Simulation summary

When B1 SrO is calculated with DFT-HSE06, the calculated band gap E_g is 4.77 eV. In the lab, it shows a band gap of 6.0 eV (NaCl type, approximate).

When Nb2Al in I4/mcm is calculated with PET-MAD-S 1.6 (machine-learned potential), the atomic volume is 17.4 Å^3/atom.

When Na3In3Se2S4 in C2/m is calculated with r2SCAN+rVV10, the formation energy from the elements is -1.10 eV atom⁻¹.

When Ta2WMoC4 in Amm2 is calculated with PET-OMat-S (machine-learned potential), the Hill-averaged shear modulus G_H is 186.9 GPa, the Hill-averaged Young's modulus is 468.2 GPa, the Poisson's ratio (Voigt–Reuss–Hill average) is 0.252, the polycrystalline longitudinal elastic wave velocity v_l is 6.585 km/s, the isotropic aggregate V_S is 3.790 km/s and the Θ_D (elastic) is 563.4 K.